DFT results

Si DB backed by three O atoms near the Si0.5Ge0.5(001)/SiO2 interface, Si0.5Ge0.5 strained to Si, 3.6 Å into the amorphous SiO2 from interface 2, total charge 0, reaction: Si-H + H′2 → Si-H′ + HH′ | RPBE + transition-state theory with a kT/h prefactor (remark: one path at one site in one model; an end point may not be fully relaxed; the path dips below its end; the same calculation in HSE06 missed its lab check) | log10 of the zero-point-corrected reverse rate per second (at 125 °C) -19.2 | log10 of the zero-point-corrected reverse rate per second (at 400 °C) -5.9
model 3 of the SiO2/Si(001) interface, Si dangling bond (backed by three Si, a centre of the Pb family) near the interface, 0.9 Å into the Si from interface 1, total charge 0, reaction: Si-H + HF → Si-F + H2 | HISS + transition-state theory with a kT/h prefactor (remark: one path at one site in one model; the products have a lower arrangement; not checked against measurements) | log10 of the zero-point-corrected reverse rate per second (at 125 °C) -13.6 | log10 of the zero-point-corrected reverse rate per second (at 400 °C) -2.5